amorphous Ta$_{79}$Cu$_{15}$Ti$_{6}$ by r2SCAN (remark: a learned potential made the glass; some cells are partly ordered; this method failed its lab check) → total thermal conductivity (100 K) 2.11 W/(m K), total thermal conductivity (150 K) 2.99 W/(m K), total thermal conductivity (200 K) 3.83 W/(m K), total thermal conductivity (250 K) 4.67 W/(m K), total thermal conductivity (400 K) 7.16 W/(m K), total thermal conductivity (500 K) 8.84 W/(m K)
amorphous Ca$_{0.8}$Al$_{0.2}$ by r2SCAN (remark: a learned potential made the glass; this method failed its lab check) → total thermal conductivity (600 K) 12.1 W/(m K)
amorphous W$_{64}$B$_{36}$ by r2SCAN (remark: a learned potential made the glass; this method failed its lab check) → total thermal conductivity (100 K) 1.86 W/(m K), total thermal conductivity (150 K) 2.64 W/(m K), total thermal conductivity (200 K) 3.41 W/(m K), total thermal conductivity (250 K) 4.17 W/(m K), total thermal conductivity (400 K) 6.49 W/(m K), total thermal conductivity (500 K) 8.05 W/(m K)
amorphous W$_{74}$B$_{26}$ by r2SCAN (remark: a learned potential made the glass; this method failed its lab check) → total thermal conductivity (100 K) 1.98 W/(m K), total thermal conductivity (150 K) 2.81 W/(m K), total thermal conductivity (200 K) 3.62 W/(m K), total thermal conductivity (250 K) 4.43 W/(m K), total thermal conductivity (400 K) 6.82 W/(m K), total thermal conductivity (500 K) 8.42 W/(m K)
amorphous Zr77Ni9P8Ta6 by r2SCAN (remark: a learned potential made the glass; this method failed its lab check) → total thermal conductivity (600 K) 9.88 W/(m K)
amorphous Zr$_{62}$Ni$_{21}$Cu$_{17}$ by r2SCAN (remark: a learned potential made the glass; this method failed its lab check) → total thermal conductivity (100 K) 2.03 W/(m K), total thermal conductivity (150 K) 2.84 W/(m K), total thermal conductivity (200 K) 3.62 W/(m K), total thermal conductivity (250 K) 4.39 W/(m K), total thermal conductivity (400 K) 6.70 W/(m K), total thermal conductivity (500 K) 8.26 W/(m K)
amorphous Hf58Cu42 by r2SCAN (remark: a learned potential made the glass; this method failed its lab check) → total thermal conductivity (100 K) 1.69 W/(m K), total thermal conductivity (150 K) 2.37 W/(m K), total thermal conductivity (200 K) 3.04 W/(m K), total thermal conductivity (250 K) 3.71 W/(m K), total thermal conductivity (400 K) 5.73 W/(m K), total thermal conductivity (500 K) 7.09 W/(m K)
amorphous Ni54Si27Zr19 by r2SCAN (remark: a learned potential made the glass; this method failed its lab check) → total thermal conductivity (600 K) 8.10 W/(m K)
amorphous Ni$_{55}$P$_{23}$Ta$_{17}$W$_{5}$ by r2SCAN (remark: a learned potential made the glass; this method failed its lab check) → total thermal conductivity (100 K) 1.72 W/(m K), total thermal conductivity (150 K) 2.44 W/(m K), total thermal conductivity (200 K) 3.11 W/(m K), total thermal conductivity (250 K) 3.76 W/(m K), total thermal conductivity (400 K) 5.69 W/(m K), total thermal conductivity (500 K) 6.97 W/(m K)
amorphous Zr$_{67}$Ti$_{33}$ by r2SCAN (remark: a learned potential made the glass; some cells are partly ordered; this method failed its lab check) → total thermal conductivity (100 K) 2.11 W/(m K), total thermal conductivity (150 K) 2.98 W/(m K), total thermal conductivity (200 K) 3.82 W/(m K), total thermal conductivity (250 K) 4.64 W/(m K), total thermal conductivity (400 K) 7.13 W/(m K), total thermal conductivity (500 K) 8.83 W/(m K)
amorphous Ti$_{53}$Zr$_{47}$ by r2SCAN (remark: a learned potential made the glass; some cells are partly ordered; this method failed its lab check) → total thermal conductivity (600 K) 9.87 W/(m K)
amorphous Mg45Ca36Zr19 by r2SCAN (remark: a learned potential made the glass; the alloy has partly unmixed; this method failed its lab check) → total thermal conductivity (600 K) 12.2 W/(m K)
amorphous Zr$_{62}$W$_{38}$ by r2SCAN (remark: a learned potential made the glass; this method failed its lab check) → total thermal conductivity (600 K) 11.1 W/(m K)
amorphous N$_{50}$W$_{36}$Si$_{14}$ by r2SCAN (remark: a learned potential made the glass; this method failed its lab check) → total thermal conductivity (100 K) 0.569 W/(m K), total thermal conductivity (150 K) 0.778 W/(m K), total thermal conductivity (200 K) 0.973 W/(m K), total thermal conductivity (250 K) 1.16 W/(m K), total thermal conductivity (400 K) 1.75 W/(m K), total thermal conductivity (500 K) 2.17 W/(m K)
amorphous Ni$_{50}$Al$_{29}$B$_{12}$Si$_{9}$ by r2SCAN (remark: a learned potential made the glass; some cells are partly ordered; this method failed its lab check) → total thermal conductivity (600 K) 9.30 W/(m K)
amorphous Zr55Cu30Al10Ni5 by r2SCAN (remark: a learned potential made the glass; this method failed its lab check) → total thermal conductivity (600 K) 9.27 W/(m K)